Computed values

formula; symmetry; system; functional; result
CaLaNi2Si4; Amm2, orthorhombic; +1% (100) biaxial strain; SevenNet-l3i5 (machine-learned potential); lowest optical phonon at the zone centre (negative if imaginary) 73.73 cm⁻¹
HfFeCoGa; F-43m, cubic; -; HSE06; bulk modulus 198 GPa